Calculated properties

compound	symmetry	case	theory	remark	strain energy per atom [meV atom⁻¹]
CuCoPtNi	Pmmm	-0.75% biaxial strain in the (100) plane	DFT-PBEsol	doubtful: it includes the strain energy of another functional's geometry	4.788